Calculated properties

transition-state theory with Eckart tunneling on ωB97M-V//ωB97X-D3(BJ) run on the gas-phase ligand exchange SiH2Br2 + AlH3 → SiH3Br + AlH2Br (remark: not checked against measurements; overstated, as the saddle lies below the reactants) finished: log10 of the rate constant in cm³ molecule⁻¹ s⁻¹ (100 °C, high-pressure limit) = -14.1, log10 of the rate constant in cm³ molecule⁻¹ s⁻¹ (200 °C, high-pressure limit) = -13.9, log10 of the rate constant in cm³ molecule⁻¹ s⁻¹ (300 °C, high-pressure limit) = -13.8, log10 of the rate constant in cm³ molecule⁻¹ s⁻¹ (400 °C, high-pressure limit) = -13.7
DFT (r2SCAN) run on extra In atom at an interstitial site near the amorphous Al2O3/amorphous InGa3Zn2O8 interface, 1.0 Å into the amorphous Al2O3 from interface 1, bonded to 4 O at charge +3, Fermi level at the VBM of amorphous InGa3Zn2O8, against tetragonal In (remark: one site in one model; includes a wider rearrangement of the stack; the defect moves or rebonds away from this site; not converged with the cell's size; an unsure charge correction; not checked against measurements) finished: formation energy (charge +3) = -7.57 eV
r2SCAN+rVV10//rev-vdW-DF2 run on reaction H2O* → OH* + H* on Al-terminated D023-ZrAl3(110) (remark: the same calculation in rev-vdW-DF2 missed its lab check) finished: activation barrier from the adsorbed reactant = 0.49 eV, energy of the transition state relative to the gas-phase reactant = -0.18 eV
optB86b-vdW run on bilayer of GaSe-type In2SeTe (Se-In-In-Te from the bottom) in AbbA CbbC stacking, sites lettered from the bottom, anions in capitals (remark: not checked against measurements) finished: valence band maximum relative to the vacuum above = -5.224 eV, conduction band minimum relative to the vacuum above = -4.474 eV
RPBE run on Nb diffusion along the Ir(111)/Ti-terminated TiN(111) coincidence interface, matched at 16:13 surface cells, rotated by 13.9°, TiN strained by 0.8% and 0.8% (remark: the same calculation in r2SCAN missed its lab check; an idealized interface; metastable, as the host can rebuild around the defect) finished: segregation energy from its most stable site in bulk Ir (negative if bound) = 0.16 eV
HSE06 on r2SCAN geometries run on a-InGaZnO (In:Ga:Zn = 1:3:6), O atom (bonded to 3 Zn; 3.14 Å from the defect) at an O vacancy (charge +2; the missing O was bonded to 1 Ga and 3 Zn; nearest metals Zn at 2.0 Å, Zn at 2.5 Å, Zn at 2.8 Å, Zn at 2.8 Å and Ga at 3.0 Å) (remark: such values missed their lab check; a learned potential made the glass; includes a lasting rearrangement of the glass) finished: quadrupole coupling C_Q of ¹⁷O = 5.37 MHz
transition-state theory with Eckart tunneling on CCSD(T)//ωB97X-D3(BJ) run on the gas-phase ligand exchange SnH2(CH3)2 + SiH4 → SnH3(CH3) + SiH3CH3 (remark: not checked against measurements; its basis overbinds saddles with such heavy atoms, so the barrier is probably too low) finished: log10 of the rate constant in cm³ molecule⁻¹ s⁻¹ (100 °C, high-pressure limit) = -51.1, log10 of the rate constant in cm³ molecule⁻¹ s⁻¹ (200 °C, high-pressure limit) = -43.1, log10 of the rate constant in cm³ molecule⁻¹ s⁻¹ (300 °C, high-pressure limit) = -37.8, log10 of the rate constant in cm³ molecule⁻¹ s⁻¹ (400 °C, high-pressure limit) = -34.1
r2SCAN on HSE06 geometries run on silicon, Te on a lattice site adjacent to Te on a lattice site, charge +1, spin 1/2, about C3v symmetry, nucleus: Te with 3 Si at 2.57 Å, part of the defect, 4.18 Å from the atom with the most spin (remark: probably depends on the cell's size) finished: net spin on the atom (in its Voronoi cell) = 0.015 electrons
hybrid DFT (HSE06) run on 4H-silicon carbide, S replacing C adjacent to B replacing C, in its lowest form at each charge (remark: not checked against measurements) finished: lowest principal value of the elastic dipole (positive if it expands the crystal) (charge +1, Fermi level at the valence band top) = 16.8 eV, middle principal value of the elastic dipole (positive if it expands the crystal) (charge +1, Fermi level at the valence band top) = 22.5 eV, highest principal value of the elastic dipole (positive if it expands the crystal) (charge +1, Fermi level at the valence band top) = 22.5 eV
r2SCAN+rVV10 run on layered hexagonal (held flat) AlN with Mg on 8.33% of the cation sites and Zr on 8.33% of the cation sites, clamped to the wurtzite phase's (0001) plane at +3% biaxial strain, one quasi-random Al40Mg4Zr4N48 cell finished: mean Bader charge of Al = 2.52 e, mean Bader charge of Mg = 1.70 e, mean Bader charge of Zr = 2.30 e, mean Bader charge of N = -2.44 e
RPBE//rev-vdW-DF2 run on the reaction Ta(CH3O)4N* → Ta(CH3O)3N* + CH3O* on N-terminated ε-TaN(10-11) finished: activation barrier from the adsorbed reactant = 0.43 eV
DFT (r2SCAN) run on amorphous ternary oxide containing indium and gallium in a mole ratio of 2 to 1, In atom (bonded to 6 O at 2.07 to 2.49 Å), defect-free, quenched sample 4 (remark: such values missed their lab check, which had only other elements; a learned potential made the glass) finished: quadrupole coupling C_Q of ¹¹⁵In = -225 MHz, field-gradient asymmetry η = 0.04